First-principles data

Task: estimate the r2SCAN+U result for UB4O8 (C2/c).
Answer: other spins edge below the valence band top 1.60 eV and other spins edge above the conduction band bottom 1.16 eV

Q: What does DFT-r2SCAN give for Ba2Ge2Si (C2/m)?
A: The reflectance (450 nm) is 39 %, the reflectance (550 nm) is 38 %, the reflectance (633 nm) is 42 % and the reflectance (650 nm) is 43 %.

Q: What does r2SCAN+rVV10 give for KNiUSe3 (Cmcm)?
A: The computed band gap with spin-orbit coupling is 0.00 eV.

Q: What does DFT-r2SCAN give for Zn2InGa9 (I41/amd)?
A: The interband ε2 (0.5 eV) is 276, the interband ε2 (0.75 eV) is 169, the interband ε2 (1 eV) is 119, the interband ε2 (1.25 eV) is 82, the interband ε2 (1.5 eV) is 59 and the interband ε2 (2 eV) is 29.